DFT results

When the gas-phase protolysis V(N(CH3)2)4 + N2H4 → V(N(CH3)2)3(NH2NH) + HN(CH3)2 is calculated with ωB97X-D3(BJ), the V-N bond length in the first product (bond formed by the reaction) is 1.90 Å, the Mayer's bond order for the new vanadium-nitrogen bond in the first-listed product is 1.28, the partial atomic charge (Hirshfeld) on V in product 1 is 0.40 e, the r_H–N (new bond in product 2) is 1.01 Å and the MBO of the newly formed H–N bond in product 2 is 0.98.